When ordered Al0.8Ga0.2 (I4/m) is calculated with r²SCAN, the volume per atom is 16 A^3/atom.
We ran PET-OMat-S (machine-learned potential) on Ga3P2Sb (I-4m2) ((001) biaxial strain, ε = +1.6%) and found that its volume per atom is 24 A^3/atom.